- rhombohedral Au1 C1 V2 in R-3m: DFT (PBEsol) direction-averaged ρλ 11.52 10⁻¹⁶ Ω m², ρ_0λ within the basal plane 9.549 10⁻¹⁶ Ω m², ρ × λ parallel to the c axis 19.58 10⁻¹⁶ Ω m², Voigt-Reuss-Hill Poisson ratio ν_VRH 0.283, longitudinal sound speed in the polycrystalline material 5.802 km/s, polycrystalline transverse sound velocity 3.191 km/s
- tetragonal Ga1 Ni2 Si1 in P4/mmm: DFT (PBEsol) direction-averaged ρλ 11.76 10⁻¹⁶ Ω m², ρ_0λ within the basal plane 10.14 10⁻¹⁶ Ω m², ρ × λ parallel to the c axis 17.28 10⁻¹⁶ Ω m², Voigt-Reuss-Hill Poisson ratio ν_VRH 0.370, longitudinal sound speed in the polycrystalline material 5.583 km/s, polycrystalline transverse sound velocity 2.538 km/s
- rhombohedral Ga1 La2 Te1 in R-3m: DFT (PBEsol) direction-averaged ρλ 24.54 10⁻¹⁶ Ω m², ρ_0λ within the basal plane 18.94 10⁻¹⁶ Ω m², ρ × λ parallel to the c axis 60.14 10⁻¹⁶ Ω m², Voigt-Reuss-Hill Poisson ratio ν_VRH 0.326, longitudinal sound speed in the polycrystalline material 3.650 km/s, polycrystalline transverse sound velocity 1.855 km/s
- tetragonal Al1 Sc1 Zr2 in I4/mmm: DFT (PBEsol) direction-averaged ρλ 10.02 10⁻¹⁶ Ω m², ρ_0λ within the basal plane 8.144 10⁻¹⁶ Ω m², ρ × λ parallel to the c axis 18.56 10⁻¹⁶ Ω m², Voigt-Reuss-Hill Poisson ratio ν_VRH 0.287, longitudinal sound speed in the polycrystalline material 5.411 km/s, polycrystalline transverse sound velocity 2.958 km/s